Simulation summary

* the reaction Ru(C2H5)Cp(CO)2* + O* → Ru(CH3CH)Cp(CO)2* + OH* on Ru(0001): harmonic transition-state theory on optB88-vdW//rev-vdW-DF2 (remark: the same calculation in rev-vdW-DF2 missed its lab check on barriers) log10 of the forward rate constant in site⁻¹ s⁻¹ at 200 °C and unit coverages 0.4, log10 of the forward rate constant in site⁻¹ s⁻¹ at 300 °C and unit coverages 2.6, log10 of the forward rate constant in site⁻¹ s⁻¹ at 400 °C and unit coverages 4.2, log10 of the reverse rate constant in s⁻¹ at 300 °C, per site at unit coverages 4.0
* the reaction C2H4* + O* → CH2CH* + OH* on Mo(111): harmonic transition-state theory on RPBE//rev-vdW-DF2 log10 of the forward rate constant in site⁻¹ s⁻¹ at 200 °C and unit coverages 3.0, log10 of the forward rate constant in site⁻¹ s⁻¹ at 300 °C and unit coverages 4.7, log10 of the forward rate constant in site⁻¹ s⁻¹ at 400 °C and unit coverages 5.9, log10 of the reverse rate constant in s⁻¹ at 300 °C, per site at unit coverages 7.3